compound, system, functional, remark, "integral adsorption energy per H atom relative to ½ H2(g), negative if exothermic [eV]"
a layer of atomic H on the Rh(100) surface, 10.4 H atoms/nm², BEEF-vdW on rescaled rev-vdW-DF2 geometries, the same calculation in rev-vdW-DF2 missed its lab check on pure metals, -0.28
layer of atomic H on the N-terminated ε-TaN(10-11) surface, 9.5 H atoms/nm², RPBE on rescaled rev-vdW-DF2 geometries, the same calculation in rev-vdW-DF2 missed its lab check on pure metals, -0.55